Calculated properties

We ran r2SCAN meta-GGA on La3Ti2N6 [#139] and found that its density is 6.19 g/cm³, its energy relative to competing phases is -62 meV per atom, its cohesive energy Ec is 6.17 eV per atom and its DOS(EF) is 0.24 per eV per atom. We ran r2SCAN meta-GGA on Ba2HgSb2 [#72] and found that its density is 6.20 g/cm³, its energy relative to competing phases is 28 meV per atom and its cohesive energy Ec is 2.94 eV per atom. When Cs4RbAu5 [#123] is calculated with r2SCAN meta-GGA, the density is 6.99 g/cm³, the energy relative to competing phases is 8 meV per atom and the cohesive energy Ec is 2.40 eV per atom. When YNiB [P21/c] (no spin) is calculated with r2SCAN meta-GGA, the density is 5.89 g/cm³, the cohesive energy Ec is 5.48 eV per atom and the DOS(EF) is 0.429 per eV per atom. We ran r2SCAN+rVV10 on ZnRuF7 [Imma] and found that its density is 3.91 g/cm³, its energy relative to competing phases is -2 meV per atom and its cohesive energy Ec is 3.79 eV per atom. When CaMg2P2 [P-3m1] is calculated with r2SCAN meta-GGA, the density is 2.32 g/cm³, the energy relative to competing phases is -109 meV per atom and the cohesive energy Ec is 3.60 eV per atom. When Cs2Hg3Sn2 [#199] is calculated with r2SCAN meta-GGA, the density is 6.11 g/cm³, the energy relative to competing phases is 55 meV per atom and the cohesive energy Ec is 1.56 eV per atom. When W2Te3 [#148] is calculated with r2SCAN+rVV10, the density is 9.84 g/cm³, the energy relative to competing phases is 143 meV per atom, the cohesive energy Ec is 4.82 eV per atom and the DOS(EF) is 0.25 per eV per atom. When Ga2GeSb [I-42d] is calculated with r2SCAN meta-GGA, the density is 5.37 g/cm³, the energy relative to competing phases is 86 meV per atom, the cohesive energy Ec is 3.05 eV per atom and the DOS(EF) is 0.49 per eV per atom. When CsTe3I [#3] is calculated with r2SCAN meta-GGA, the density is 4.44 g/cm³, the energy relative to competing phases is 59 meV per atom and the cohesive energy Ec is 2.40 eV per atom. We ran r2SCAN meta-GGA on HfTaFe6 [P-6m2] and found that its density is 10.63 g/cm³, its energy relative to competing phases is 66 meV per atom, its cohesive energy Ec is 5.35 eV per atom and its DOS(EF) is 0.42 per eV per atom. When Zr2PON [#156] is calculated with r2SCAN+rVV10, the density is 5.64 g/cm³, the energy relative to competing phases is 34 meV per atom and the cohesive energy Ec is 6.89 eV per atom.